Relaxed structures from a DFT study of a free-standing (101) film of 6 cation layers cut from anatase (I41/amd) TiO2; 2×1 cell, bare, doped with 2 In for Ti and 1 O vacancy per 39 Å² cell

They can include metastable forms, forms that only their symmetry keeps from distorting, and reference structures, such as a clean host or a free molecule. Many lattices were held, and may come from another functional. Learned potentials proposed many of the starting structures, and made any amorphous part.

A film (2 In, 47 O and 22 Ti atoms), relaxed in r2SCAN+rVV10:
71
Lattice="7.5494 0 0 1.8873 5.1251 0 0 0 34.3" pbc="T T F"
O 3.78 3.241 7.021
O 7.554 3.241 7.019
O 3.78 0.226 7.672
O 7.555 0.226 7.671
Ti 3.78 4.84 7.883
Ti 7.555 4.84 7.882
O 1.893 1.679 8.421
O 5.668 1.679 8.421
Ti 3.78 2.062 8.437
Ti 7.555 2.062 8.435
O 3.781 3.903 9.39
O 7.556 3.903 9.388
O 3.781 1.655 10.476
O 7.558 1.656 10.474
Ti 3.784 3.403 11.316
Ti 7.558 3.404 11.314
O 1.896 3.81 11.4
O 5.671 3.81 11.399
O 5.67 0.179 11.946
O 1.896 0.178 11.953
Ti 3.784 0.546 12.044
Ti 7.558 0.546 12.041
O 3.787 2.362 12.859
O 7.558 2.364 12.857
O 3.791 0.174 13.998
O 7.553 0.175 13.99
Ti 3.788 1.973 14.777
Ti 7.562 1.978 14.774
O 1.9 2.364 14.887
O 5.674 2.362 14.899
O 3.787 3.846 15.444
O 7.561 3.842 15.47
Ti 1.902 4.215 15.575
Ti 5.672 4.214 15.587
O 7.571 0.92 16.342
O 3.781 0.923 16.358
O 1.926 3.872 17.499
O 5.647 3.869 17.51
Ti 3.788 0.562 18.265
Ti 7.566 0.574 18.251
O 1.907 0.942 18.414
O 5.672 0.951 18.373
O 7.564 2.433 18.907
O 3.789 2.414 19.015
Ti 1.897 2.804 19.096
Ti 5.681 2.783 19.109
O 1.865 4.654 19.844
O 5.728 4.609 19.858
O 5.758 2.413 21.022
O 1.806 2.499 20.993
Ti 1.909 4.338 21.752
Ti 5.679 4.292 21.757
O 3.799 4.788 21.779
O 7.571 4.61 22.063
O 3.818 0.993 22.5
O 7.548 1.061 22.53
Ti 1.928 1.466 22.6
Ti 5.677 1.443 22.668
O 2.273 3.23 23.284
O 5.322 3.203 23.301
O 1.866 0.857 24.439
In 3.782 3.951 24.685
O 5.772 0.964 24.756
O 5.751 4.038 25.762
O 1.825 4.141 25.755
Ti 7.568 4.523 26.002
In 1.821 2.053 26.078
Ti 5.699 2.119 26.187
O 3.826 2.398 26.201
O 7.511 2.586 26.693
O 5.646 0.626 27.281

A film (2 In, 47 O and 22 Ti atoms), relaxed in r2SCAN+rVV10:
71
Lattice="7.5494 0 0 1.8873 5.1251 0 0 0 34" pbc="T T F"
O 3.775 3.104 6.987
O 7.551 3.104 6.986
O 3.775 0.093 7.634
O 7.55 0.093 7.635
Ti 3.776 4.705 7.85
Ti 7.55 4.704 7.846
O 1.888 1.542 8.393
O 5.663 1.543 8.391
Ti 3.776 1.927 8.404
Ti 7.55 1.926 8.404
O 3.775 3.77 9.356
O 7.549 3.772 9.354
O 3.775 1.525 10.447
O 7.549 1.526 10.444
Ti 3.775 3.276 11.288
Ti 7.548 3.276 11.28
O 1.886 3.683 11.367
O 5.661 3.684 11.368
O 1.887 0.05 11.921
O 5.661 0.05 11.921
Ti 3.775 0.422 12.013
Ti 7.549 0.417 12.014
O 3.774 2.236 12.83
O 7.547 2.239 12.825
O 3.771 0.051 13.971
O 7.549 0.055 13.963
Ti 7.543 1.86 14.737
Ti 3.774 1.854 14.757
O 1.885 2.246 14.861
O 5.659 2.246 14.863
O 3.774 3.723 15.436
O 7.544 3.726 15.428
Ti 1.884 4.091 15.551
Ti 5.659 4.105 15.553
O 3.776 0.8 16.328
O 7.543 0.808 16.314
O 1.879 3.756 17.463
O 5.66 3.755 17.493
Ti 7.539 0.466 18.21
Ti 3.78 0.455 18.261
O 1.885 0.839 18.356
O 5.659 0.843 18.37
O 3.778 2.313 18.947
O 7.539 2.311 18.95
Ti 1.884 2.673 19.067
Ti 5.66 2.71 19.079
O 1.88 4.522 19.791
O 5.672 4.52 19.847
O 1.89 2.341 20.957
O 5.634 2.361 21.035
Ti 1.873 4.261 21.683
Ti 5.667 4.199 21.814
O 3.786 4.633 21.833
O 7.535 4.602 21.879
O 7.533 0.947 22.465
O 3.78 0.916 22.567
Ti 1.883 1.321 22.572
Ti 5.648 1.363 22.612
O 1.941 3.182 23.188
O 5.647 3.122 23.404
O 5.715 0.932 24.641
O 1.797 0.992 24.552
In 1.891 2.963 25.2
Ti 5.727 2.715 25.476
O 7.468 3.304 25.507
O 3.893 3.063 25.606
Ti 5.657 0.063 26.249
In 3.813 5.033 26.265
O 1.833 4.622 26.626
O 5.765 4.665 26.612
O 5.78 1.683 27.014

A film (2 In, 47 O and 22 Ti atoms), relaxed in r2SCAN+rVV10:
71
Lattice="7.5494 0 0 1.8873 5.1251 0 0 0 34.2" pbc="T T F"
O 3.783 3.151 6.993
O 7.558 3.151 6.991
O 3.782 0.137 7.643
O 7.557 0.137 7.642
Ti 3.783 4.75 7.855
Ti 7.556 4.751 7.852
O 1.895 1.589 8.395
O 5.67 1.589 8.393
Ti 3.783 1.972 8.41
Ti 7.558 1.971 8.406
O 3.782 3.814 9.362
O 7.555 3.815 9.359
O 3.782 1.568 10.45
O 7.556 1.569 10.445
Ti 3.782 3.314 11.291
Ti 7.553 3.321 11.281
O 1.893 3.724 11.37
O 5.668 3.723 11.373
O 1.894 0.092 11.921
O 5.667 0.091 11.921
Ti 3.78 0.461 12.021
Ti 7.557 0.457 12.009
O 3.779 2.277 12.833
O 7.554 2.278 12.826
O 3.778 0.089 13.97
O 7.556 0.09 13.962
Ti 7.548 1.9 14.731
Ti 3.782 1.883 14.758
O 1.891 2.28 14.863
O 5.666 2.279 14.864
O 3.779 3.759 15.435
O 7.552 3.761 15.424
Ti 1.893 4.125 15.541
Ti 5.664 4.134 15.567
O 3.782 0.834 16.327
O 7.547 0.842 16.312
O 1.884 3.79 17.469
O 5.671 3.783 17.487
Ti 7.54 0.516 18.195
Ti 3.784 0.466 18.259
O 1.89 0.882 18.346
O 5.664 0.862 18.378
O 3.78 2.34 18.943
O 7.55 2.344 18.954
Ti 1.9 2.707 19.049
Ti 5.658 2.725 19.114
O 5.64 4.545 19.837
O 1.918 4.568 19.792
O 1.912 2.409 20.989
O 5.641 2.378 21.018
Ti 1.871 4.294 21.644
Ti 5.674 4.161 21.807
O 7.544 4.607 21.816
O 3.783 4.623 21.891
O 7.553 0.967 22.428
O 3.774 0.945 22.486
Ti 1.906 1.32 22.557
Ti 5.65 1.298 22.663
O 1.849 3.268 23.291
O 5.705 3.112 23.372
O 5.658 0.695 24.498
O 1.895 1.105 24.514
Ti 1.896 2.93 25.057
In 5.743 2.624 25.537
O 3.667 2.916 25.603
O 7.772 2.971 25.805
In 3.863 4.977 26.137
O 1.911 4.613 26.246
Ti 7.596 5.039 26.205
O 5.758 4.529 26.516
O 5.735 1.302 27.209

A film (2 In, 47 O and 22 Ti atoms), relaxed in r2SCAN+rVV10:
71
Lattice="7.5494 0 0 1.8873 5.1251 0 0 0 34.4" pbc="T T F"
O 3.728 3.123 6.997
O 7.502 3.122 7.004
O 3.728 0.111 7.647
O 7.503 0.11 7.651
Ti 3.726 4.724 7.855
Ti 7.504 4.722 7.863
O 1.84 1.562 8.401
O 5.615 1.562 8.403
Ti 3.727 1.942 8.414
Ti 7.502 1.946 8.424
O 3.727 3.79 9.364
O 7.504 3.789 9.37
O 3.728 1.543 10.453
O 7.505 1.544 10.463
Ti 3.727 3.3 11.277
Ti 7.508 3.283 11.299
O 1.843 3.699 11.382
O 5.617 3.7 11.377
O 1.842 0.066 11.931
O 5.618 0.067 11.934
Ti 3.732 0.427 12.021
Ti 7.502 0.434 12.047
O 3.73 2.258 12.829
O 7.507 2.255 12.846
O 3.732 0.073 13.975
O 7.504 0.07 13.99
Ti 3.724 1.903 14.715
Ti 7.513 1.858 14.772
O 1.844 2.263 14.881
O 5.62 2.277 14.867
O 3.731 3.746 15.448
O 7.507 3.74 15.463
Ti 1.839 4.114 15.619
Ti 5.626 4.105 15.562
O 3.745 0.847 16.308
O 7.499 0.819 16.345
O 1.845 3.774 17.524
O 5.615 3.814 17.506
Ti 3.725 0.571 18.156
Ti 7.51 0.448 18.288
O 1.843 0.881 18.368
O 5.625 0.917 18.373
O 7.502 2.349 18.97
O 3.738 2.362 19.001
Ti 5.64 2.726 19.105
Ti 1.826 2.686 19.196
O 5.653 4.662 19.79
O 1.836 4.536 19.857
O 1.762 2.194 21.059
O 5.7 2.547 21.072
Ti 5.663 4.382 21.564
In 1.874 4.128 21.951
O 3.954 4.444 22.285
O 7.349 4.376 22.33
O 3.724 1.1 22.399
Ti 1.929 1.283 22.766
In 5.686 1.347 22.799
O 7.647 0.908 22.855
O 1.918 2.939 23.752
O 2.168 0.754 24.764
O 5.553 1.177 24.94
Ti 1.932 2.722 25.61
O 7.45 3.165 25.655
O 3.838 3.088 25.871
Ti 5.676 2.693 26.207
Ti 7.553 5.043 26.247
O 1.87 4.564 26.32
Ti 3.815 5.094 26.291
O 5.698 4.576 26.757
O 1.732 1.576 27.082
O 5.775 1.394 27.403

A film (2 In, 47 O and 22 Ti atoms), relaxed in r2SCAN+rVV10:
71
Lattice="7.5494 0 0 1.8873 5.1251 0 0 0 34.2" pbc="T T F"
O 3.777 3.104 7.019
O 7.55 3.103 7.02
O 3.776 0.091 7.668
O 7.55 0.091 7.668
Ti 3.775 4.705 7.88
Ti 7.551 4.703 7.88
O 1.889 1.542 8.421
O 5.663 1.542 8.426
Ti 3.776 1.925 8.435
Ti 7.55 1.926 8.439
O 3.773 3.77 9.388
O 7.551 3.769 9.387
O 3.772 1.523 10.475
O 7.554 1.525 10.477
Ti 3.774 3.279 11.312
Ti 7.55 3.27 11.315
O 1.888 3.68 11.403
O 5.661 3.682 11.394
O 5.661 0.05 11.943
O 1.888 0.046 11.957
Ti 3.778 0.417 12.035
Ti 7.547 0.416 12.052
O 3.779 2.232 12.855
O 7.539 2.238 12.859
O 3.787 0.048 14
O 7.536 0.05 13.993
Ti 7.547 1.849 14.782
Ti 3.768 1.866 14.768
O 1.882 2.249 14.877
O 5.659 2.246 14.906
O 3.774 3.727 15.441
O 7.544 3.72 15.494
Ti 1.884 4.095 15.596
Ti 5.658 4.102 15.575
O 7.562 0.793 16.339
O 3.74 0.814 16.352
O 1.936 3.743 17.509
O 5.62 3.781 17.531
Ti 7.531 0.434 18.271
Ti 3.785 0.492 18.252
O 5.647 0.902 18.304
O 1.888 0.805 18.454
O 7.534 2.309 18.909
O 3.785 2.324 19.04
Ti 1.874 2.65 19.124
Ti 5.688 2.703 19.088
O 9.21 4.538 19.81
O 5.839 4.553 19.869
O 1.785 2.285 20.979
O 5.769 2.408 21.09
Ti 5.52 4.203 21.71
O 3.808 4.489 21.843
In 1.763 4.156 21.864
O 4.164 0.73 22.444
O 7.36 0.875 22.737
In 1.974 1.28 22.784
Ti 5.737 1.636 22.874
O 5.775 3.327 23.485
O 1.817 3.159 23.705
O 2.082 0.903 24.807
O 5.554 1.074 24.789
Ti 1.898 2.862 25.627
O 3.8 3.226 25.734
O 7.519 3.244 25.699
Ti 5.657 2.824 25.831
Ti 5.648 0.039 26.255
Ti 1.913 0.073 26.339
O 1.874 4.685 26.407
O 5.681 4.655 26.622
O 1.82 1.7 27.105
O 5.701 1.638 27.181

A film (2 In, 47 O and 22 Ti atoms), relaxed in r2SCAN+rVV10:
71
Lattice="7.5494 0 0 1.8873 5.1251 0 0 0 34.1" pbc="T T F"
O 3.782 3.092 6.999
O 7.557 3.095 6.997
O 3.782 0.079 7.648
O 7.556 0.08 7.647
Ti 3.782 4.692 7.861
Ti 7.556 4.694 7.863
O 1.894 1.531 8.402
O 5.67 1.531 8.402
Ti 3.781 1.914 8.417
Ti 7.557 1.915 8.41
O 3.782 3.756 9.367
O 7.555 3.755 9.368
O 3.783 1.509 10.455
O 7.557 1.508 10.452
Ti 3.784 3.251 11.294
Ti 7.556 3.263 11.296
O 1.895 3.664 11.375
O 5.669 3.662 11.381
O 1.895 0.033 11.926
O 5.67 0.031 11.928
Ti 3.779 0.398 12.031
Ti 7.56 0.403 12.005
O 3.779 2.217 12.837
O 7.557 2.214 12.836
O 0.009 0.025 13.968
O 3.784 0.028 13.975
Ti 3.786 1.822 14.758
Ti 7.548 1.841 14.754
O 1.892 2.215 14.871
O 5.668 2.224 14.867
O 3.782 3.703 15.443
O 7.556 3.694 15.438
Ti 1.898 4.075 15.521
Ti 5.666 4.074 15.589
O 3.793 0.78 16.324
O 7.527 0.766 16.326
O 1.902 3.714 17.476
O 5.681 3.729 17.501
Ti 7.557 0.441 18.234
Ti 3.781 0.429 18.261
O 1.88 0.838 18.306
O 5.674 0.807 18.413
O 7.564 2.29 18.93
O 3.77 2.271 19.024
Ti 1.895 2.671 19.012
Ti 5.673 2.657 19.136
O 1.949 4.451 19.826
O 5.535 4.55 19.8
O 5.811 2.395 20.995
O 1.77 2.263 21.107
Ti 1.812 4.007 21.71
In 5.584 4.305 21.871
O 7.741 4.73 21.934
O 3.381 4.872 22.156
O 3.738 1.111 22.779
In 5.784 1.444 22.815
Ti 2.026 1.437 22.856
O 1.773 3.149 23.524
O 5.743 3.291 23.72
O 1.616 0.955 24.692
O 5.925 0.945 24.805
Ti 5.656 2.892 25.643
O 3.723 3.22 25.597
Ti 1.837 2.812 25.67
O 7.551 3.23 25.795
Ti 1.822 0.014 26.212
Ti 5.684 0.084 26.32
O 5.622 4.699 26.372
O 1.891 4.622 26.58
O 1.932 1.634 27.052
O 5.55 1.698 27.103

A film (2 In, 47 O and 22 Ti atoms), relaxed in r2SCAN+rVV10:
71
Lattice="7.5494 0 0 1.8873 5.1251 0 0 0 34.5" pbc="T T F"
O 3.78 2.898 7.024
O 7.564 2.867 7.09
O 1.897 4.98 7.732
O 5.666 4.972 7.694
Ti 3.767 4.483 7.925
Ti 7.565 4.45 7.933
O 1.898 1.305 8.439
O 5.667 1.323 8.431
Ti 3.79 1.683 8.391
Ti 7.552 1.683 8.541
O 3.747 3.505 9.422
O 7.577 3.555 9.461
O 3.793 1.221 10.427
O 7.561 1.271 10.52
Ti 3.76 3.111 11.335
Ti 7.552 2.923 11.36
O 5.664 3.429 11.374
O 1.885 3.402 11.515
Ti 3.818 0.201 11.886
O 3.806 4.879 12.084
O 7.521 4.888 12.152
Ti 7.505 0.09 12.386
O 3.826 1.905 12.813
O 7.47 1.942 12.933
O 1.954 4.897 14.169
Ti 3.736 1.765 14.702
O 3.589 0.043 14.802
O 1.862 2.226 14.776
Ti 7.587 1.708 14.915
O 5.655 2 14.983
O 7.644 3.375 15.951
Ti 1.9 3.878 16.035
O 3.623 3.093 16.152
In 5.61 3.719 16.259
O 7.723 0.647 16.429
O 1.823 3.87 17.957
O 5.69 4.366 18.178
O 5.513 1.507 18.54
In 7.515 0.795 18.571
O 2.017 1.274 18.802
Ti 3.795 0.9 19.114
O 7.504 2.7 19.596
O 3.792 2.763 19.733
Ti 1.856 3.069 19.678
Ti 5.692 3.15 19.719
O 1.815 4.816 20.444
O 5.763 4.957 20.569
O 1.859 2.631 21.599
O 5.676 2.698 21.631
Ti 1.887 4.48 22.351
Ti 5.644 4.467 22.548
O 3.771 4.829 22.505
O 7.552 4.843 22.577
O 3.773 1.216 23.102
O 7.547 1.207 23.059
Ti 1.878 1.644 23.162
Ti 5.675 1.596 23.161
O 1.891 3.35 23.989
O 5.654 3.362 24.043
O 1.875 1.094 25.085
O 5.669 1.114 25.094
Ti 1.886 2.94 26.025
Ti 5.656 2.939 26.081
O 3.772 3.318 26.072
O 7.546 3.324 26.063
Ti 1.88 0.168 26.595
Ti 5.663 0.156 26.589
O 1.884 4.776 26.798
O 5.66 4.779 26.813
O 5.661 1.748 27.476
O 1.882 1.765 27.452

A film (2 In, 47 O and 22 Ti atoms), relaxed in r2SCAN+rVV10:
71
Lattice="7.5494 0 0 1.8873 5.1251 0 0 0 34.5" pbc="T T F"
O 3.818 3.003 7.017
O 7.59 2.958 7.068
O 1.926 5.065 7.728
O 5.696 5.062 7.692
Ti 7.594 4.539 7.921
Ti 3.796 4.575 7.942
O 1.928 1.401 8.41
O 5.698 1.413 8.421
Ti 3.821 1.779 8.368
Ti 7.582 1.776 8.513
O 3.771 3.588 9.435
O 7.601 3.63 9.441
O 3.801 1.301 10.39
O 7.618 1.336 10.503
Ti 7.589 2.989 11.353
Ti 3.783 3.136 11.363
O 5.682 3.46 11.351
O 1.924 3.455 11.515
Ti 3.842 0.237 11.803
O 3.848 4.913 12.095
O 7.543 4.949 12.087
Ti 7.537 0.182 12.323
O 3.844 1.861 12.844
O 7.466 2.042 12.911
O 1.95 5.026 14.09
O 1.897 2.199 14.747
Ti 3.723 1.762 14.775
Ti 7.559 1.778 14.925
O 5.632 2.068 14.984
O 3.531 0.036 15.198
O 7.438 3.472 15.847
In 1.919 3.956 16.03
O 3.815 3.053 16.183
Ti 5.62 3.678 16.216
O 7.701 0.867 16.487
O 5.667 4.206 18.017
O 1.815 3.858 18.104
O 5.493 1.396 18.538
In 7.513 0.742 18.631
O 2.018 1.205 18.77
Ti 3.774 0.784 19.04
O 7.484 2.627 19.629
Ti 1.875 2.988 19.716
Ti 5.676 3.024 19.719
O 3.786 2.613 19.763
O 1.848 4.741 20.517
O 5.718 4.833 20.49
O 1.83 2.544 21.637
O 5.671 2.605 21.627
Ti 1.881 4.396 22.385
Ti 5.634 4.37 22.538
O 3.769 4.738 22.53
O 7.532 4.761 22.565
O 3.763 1.129 23.088
O 7.533 1.113 23.101
Ti 5.659 1.503 23.17
Ti 1.869 1.552 23.188
O 1.883 3.255 24.025
O 5.646 3.281 24.037
O 1.884 0.999 25.107
O 5.64 1.029 25.101
Ti 1.881 2.852 26.042
Ti 5.648 2.848 26.091
O 3.767 3.228 26.092
O 7.536 3.235 26.071
Ti 1.875 0.079 26.618
Ti 5.652 0.066 26.597
O 1.873 4.688 26.808
O 5.655 4.687 26.834
O 1.869 1.675 27.472
O 5.66 1.658 27.483

A film (2 In, 47 O and 22 Ti atoms), relaxed in r2SCAN+rVV10:
71
Lattice="7.5494 0 0 1.8873 5.1251 0 0 0 34.1" pbc="T T F"
O 3.783 3.033 6.985
O 7.589 3.031 7.006
O 3.795 0.032 7.619
O 0.021 0.025 7.655
Ti 3.798 4.633 7.836
Ti 7.564 4.643 7.852
O 1.907 1.473 8.426
O 5.687 1.474 8.388
Ti 3.796 1.858 8.418
Ti 7.572 1.86 8.424
O 3.824 3.702 9.342
O 7.525 3.718 9.367
O 3.835 1.455 10.446
O 7.55 1.49 10.49
Ti 3.78 3.193 11.261
Ti 7.592 3.256 11.289
O 1.898 3.694 11.28
O 5.687 3.587 11.434
O 3.782 5.108 11.884
O 5.698 0.009 11.989
Ti 7.606 0.378 12.035
Ti 3.786 0.311 12.057
O 3.558 2.196 12.776
O 7.751 2.227 12.868
O 5.612 5.05 13.93
O 0.106 0.069 14.074
Ti 7.417 1.826 14.705
In 3.662 1.81 14.791
O 5.708 2.126 14.855
O 7.955 3.489 15.44
O 3.596 3.651 15.674
In 5.758 4.055 15.768
Ti 1.973 4.37 15.9
O 7.689 0.978 16.486
O 3.639 0.856 16.621
O 5.813 3.824 17.82
O 1.828 3.915 17.78
Ti 3.777 0.592 18.483
Ti 7.554 0.571 18.605
O 5.681 0.973 18.591
O 1.885 0.951 18.683
O 3.776 2.442 19.194
O 7.571 2.403 19.309
Ti 1.89 2.811 19.359
Ti 5.67 2.821 19.351
O 1.888 4.644 20.136
O 5.658 4.63 20.123
O 5.656 2.441 21.28
O 1.929 2.46 21.276
Ti 1.892 4.26 22.122
Ti 5.677 4.267 22.055
O 3.783 4.64 22.18
O 7.559 4.628 22.177
O 3.785 0.995 22.74
O 7.561 1.006 22.729
Ti 1.903 1.395 22.814
Ti 5.669 1.418 22.824
O 1.894 3.162 23.661
O 5.671 3.156 23.654
O 1.893 0.915 24.743
O 5.68 0.907 24.746
Ti 1.896 2.753 25.706
Ti 5.674 2.755 25.688
O 3.784 3.138 25.707
O 7.56 3.136 25.714
Ti 3.786 5.097 26.247
Ti 7.56 5.103 26.256
O 1.899 4.587 26.469
O 5.671 4.589 26.458
O 1.9 1.571 27.115
O 5.669 1.578 27.112
